DFT results

With HSE06, we obtain for orthorhombic Ti3Co (space group No. 71) (+4.5% shear strain between [100] and [001]) a softest optical mode frequency at q = 0 (negative if unstable) of 155.3 1/cm.

With r2SCAN, we obtain for orthorhombic In2Ga2N3As (space group No. 25) (+2.4% biaxial strain in the (010) plane) a softest optical mode frequency at q = 0 (negative if unstable) of 65.12 1/cm.

With HSE06+D3, we obtain for monoclinic LiScBr4 (space group No. 10) a softest optical mode frequency at q = 0 (negative if unstable) of 63.98 1/cm.

With SOGGA, we obtain for orthorhombic Hg4CdSe2Te3 (space group No. 44) a softest optical mode frequency at q = 0 (negative if unstable) of 15.89 1/cm.

With PET-OMat-S (machine-learned potential), we obtain for AgCu2Sn2 (space group P-6m2) a softest optical mode frequency at q = 0 (negative if unstable) of -42.52 1/cm.

Calculations on tetragonal TiAg2Sb (space group No. 123) with HISS yield a softest optical mode frequency at q = 0 (negative if unstable) of 69.80 1/cm.

Calculations on RbKCdS2 (space group I-4m2) with PBEsol yield a softest optical mode frequency at q = 0 (negative if unstable) of -26.13 1/cm.

With PBEsol, we obtain for tetragonal ZrV2Al2 (space group No. 127) a softest optical mode frequency at q = 0 (negative if unstable) of 72.18 1/cm, a phonon contribution to the basal-plane electrical resistivity at 300 K of 110.7 micro-ohm cm, a ρph(300 K) along c of 19.23 micro-ohm cm, a total EPC strength λ of 0.593 and a mean free path of electrons at 300 K of 2.555 nm.

With MACE-MPA-0 (machine-learned potential), we obtain for WAlS4 (space group Cmmm) a softest optical mode frequency at q = 0 (negative if unstable) of -106.5 1/cm.

Calculations on tetragonal Cd4SeTe3 (space group No. 123) with LDA yield a softest optical mode frequency at q = 0 (negative if unstable) of 12.70 1/cm.

With r2SCAN, we obtain for LuCo2Ge2 (space group I4/mmm) (+3% uniaxial strain along [001], other dimensions held) a softest optical mode frequency at q = 0 (negative if unstable) of 94.68 1/cm.

Calculations on monoclinic scandium niobate (space group No. 12) with MACE-MPA-0 (machine-learned potential) yield a softest optical mode frequency at q = 0 (negative if unstable) of 82.34 1/cm.

With r2SCAN, we obtain for orthorhombic HfCo5 (space group No. 65) a softest optical mode frequency at q = 0 (negative if unstable) of 117.8 1/cm.

Calculations on monoclinic Ge2TeSe4S2 (space group No. 5) with rVV10 yield a softest optical mode frequency at q = 0 (negative if unstable) of 56.71 1/cm.

Calculations on tetragonal NiAgCu2 (space group No. 119) with PBEsol yield a softest optical mode frequency at q = 0 (negative if unstable) of 138.5 1/cm, a phonon contribution to the basal-plane electrical resistivity at 300 K of 2.858 micro-ohm cm, a ρph(300 K) along c of 2.530 micro-ohm cm, a total EPC strength λ of 0.095 and a mean free path of electrons at 300 K of 32.17 nm.

With EDIP (force field), we obtain for zinc blende silicon carbide (-0.5% biaxial strain in the (111) plane) a softest optical mode frequency at q = 0 (negative if unstable) of 1094 1/cm.

With r2SCAN, we obtain for monoclinic Ga4NPAs2 (space group No. 6) (remark: doubtful) a softest optical mode frequency at q = 0 (negative if unstable) of 70.79 1/cm.

Calculations on trigonal In2Ga5AlP8 (space group No. 156) with PET-MAD-S 1.6 (machine-learned potential) yield a softest optical mode frequency at q = 0 (negative if unstable) of 34.53 1/cm, a lattice thermal conductivity (κxx + κyy + κzz)/3 at 300 K of 31.34 W/m-K, a lattice thermal conductivity perpendicular to the c axis at 300 K of 37.99 W/m-K, a κL along the c axis at 300 K of 18.04 W/m-K and a mean κ_lat of the monoisotopic crystal at T = 300 K of 32.24 W/m-K.

Calculations on rhombohedral rubidium iodate (space group No. 160) with PET-OMAD-S (machine-learned potential) yield a softest optical mode frequency at q = 0 (negative if unstable) of 84.00 1/cm.

Calculations on orthorhombic V5Si (space group No. 65) with PBEsol yield a softest optical mode frequency at q = 0 (negative if unstable) of 136.7 1/cm.

Calculations on rutile tin dioxide (+1.6% uniaxial strain along [110]) with r2SCAN yield a softest optical mode frequency at q = 0 (negative if unstable) of 126.6 1/cm.

With SevenNet-0 (machine-learned potential), we obtain for rhombohedral Cr3N2 (space group No. 166) a softest optical mode frequency at q = 0 (negative if unstable) of 82.57 1/cm.

With r2SCAN, we obtain for B4P2AsSb (space group P3m1) a softest optical mode frequency at q = 0 (negative if unstable) of 95.85 1/cm.

With PBEsol, we obtain for monoclinic RbAlTe2 (space group No. 15) (on the lattice of CsAlTe2) a softest optical mode frequency at q = 0 (negative if unstable) of 17.20 1/cm, an average electronic part of the relative permittivity of 4.892 and a static refractive index n(0) averaged over directions of 2.212.

With optB88-vdW, we obtain for orthorhombic CaPtPb2O6 (space group No. 65) (at 7.5 GPa) a softest optical mode frequency at q = 0 (negative if unstable) of 65.75 1/cm.

Calculations on cubic MnFePtAl (space group No. 216) with r2SCAN (remark: doubtful: the run may have ended in a false, metastable or unconverged electronic or spin state) yield a softest optical mode frequency at q = 0 (negative if unstable) of -275.6 1/cm.

With PBEsol, we obtain for monoclinic Cd4Zn2SeS3Te2 (space group No. 5) (-3% biaxial strain in the (001) plane) a softest optical mode frequency at q = 0 (negative if unstable) of 30.86 1/cm.

Calculations on trigonal Cd2OS (space group No. 156) (at 1 GPa) with PBEsol yield a softest optical mode frequency at q = 0 (negative if unstable) of 38.27 1/cm.

With PET-OMat-S (machine-learned potential), we obtain for cubic trimanganese silicide (space group No. 223) (on the lattice of Mo3Si) a softest optical mode frequency at q = 0 (negative if unstable) of 48.62 1/cm.

With PBEsol, we obtain for tetragonal K5AgO2Po (space group No. 123) a softest optical mode frequency at q = 0 (negative if unstable) of 57.66 1/cm, an average electronic part of the relative permittivity of 3.668 and a static refractive index n(0) averaged over directions of 1.915.

With r2SCAN, we obtain for cubic SrAg5 (space group No. 216) (at 0.5 GPa) a softest optical mode frequency at q = 0 (negative if unstable) of 49.97 1/cm.

With PBEsol, we obtain for rhombohedral lanthanum sulfide (space group No. 148) (on the lattice of Lu2S3) a softest optical mode frequency at q = 0 (negative if unstable) of -39.03 1/cm, an average electronic part of the relative permittivity of 7.314, a static refractive index n(0) averaged over directions of 2.704 and a Δn (ne − no) of -0.157. In experiments on unstrained La2S3 (γ, Th3P4-defect structure, I-43d), the electronic permittivity is 7 and the refractive index is 2.8 (at 550 nm).